DFT-LDA gives RhIr3CaSr (space group R3m) (remark: doubtful: it includes the strain energy of another functional's geometry) an E_mix (ref. Sr2Ir3Rh and Ca2Ir3Rh, both R-3m) of 10.28 meV atom⁻¹.